Computed values

TiN (titanium(III) nitride), under biaxial strain of +2% in the (110) plane, other dimensions fixed
functional: DFT (PBEsol)
density of states within about 0.2 eV of the Fermi level: 0.427 states/eV per atom
mean Fermi velocity: 6.967 10⁵ m/s
energy relative to the unstrained cell: 14.85 meV/atom
mean in-plane stress, positive in tension: 13.27 GPa

Si4C3Ge (space group Pm)
functional: r2SCAN+D3(BJ)-ATM
density of states within about 0.2 eV of the Fermi level: 0.111 states/eV per atom